First-principles data

At the GGA-PBEsol level, Cu₂MnZr in P4mm, tetragonal (in the ZrTiCu₂ lattice) shows a mean distance to the closest neighbouring atom of 2.657 Å and a mean first-shell distance ⟨R⟩ for the Mn site of 2.726 Å. According to GGA-PBEsol, Ta₂YLaO₈ in P2, monoclinic has a calculated bandgap of 3.88 eV.